[r2SCAN meta-GGA] orthorhombic MgFe2O4 [No. 74], (211)-oriented surface (remark: may be polar): surface energy = 1.56 J m⁻²
[r2SCAN+D4] monoclinic AgBiI4 [No. 13], (111)-oriented surface (remark: perhaps lowered by a distortion): surface energy = 0.17 J m⁻²